Simulation summary

| compound | symmetry | functional | result |
|---|---|---|---|
| C16H24Cl4N2Pd | No. 5 | r2SCAN+rVV10 | Bader partial charge averaged over N sites -1.11 e; Bader partial charge averaged over H sites 0.16 e; Bader partial charge averaged over Pd sites 0.64 e; Bader partial charge averaged over C sites 0.01 e; Bader partial charge averaged over Cl sites -0.56 e |
| La2Ru2Sn2N | No. 12 | r2SCAN | Bader partial charge averaged over La sites 1.51 e; Bader partial charge averaged over Ru sites -0.41 e; Bader partial charge averaged over Sn sites -0.45 e; Bader partial charge averaged over N sites -1.28 e |
| Zr2Ru5InB2 | No. 127 | r2SCAN | Bader partial charge averaged over Zr sites 1.71 e; Bader partial charge averaged over Ru sites -0.62 e; Bader partial charge averaged over In sites 0.32 e; Bader partial charge averaged over B sites -0.32 e |
| PtAu2In4 | No. 2 | r2SCAN | Bader partial charge averaged over Pt sites -1.00 e; Bader partial charge averaged over Au sites -0.78 e; Bader partial charge averaged over In sites 0.64 e |
| BaAg2GeTeSe3 | No. 1 | r2SCAN+rVV10 | Bader partial charge averaged over Ag sites 0.25 e; Bader partial charge averaged over Ba sites 1.48 e; Bader partial charge averaged over Ge sites 0.90 e; Bader partial charge averaged over Te sites -0.52 e; Bader partial charge averaged over Se sites -0.78 e |
| NiRu2Ir9 | No. 123 | r2SCAN | Bader partial charge averaged over Ni sites 0.36 e; Bader partial charge averaged over Ru sites 0.40 e; Bader partial charge averaged over Ir sites -0.13 e |
| Ca3Zn2 | No. 136 | r2SCAN | Bader partial charge averaged over Ca sites 1.14 e; Bader partial charge averaged over Zn sites -1.71 e |
| Sr2MgPt3Al4 | No. 115 | r2SCAN | Bader partial charge averaged over Sr sites 1.37 e; Bader partial charge averaged over Mg sites 1.45 e; Bader partial charge averaged over Pt sites -3.00 e; Bader partial charge averaged over Al sites 1.20 e |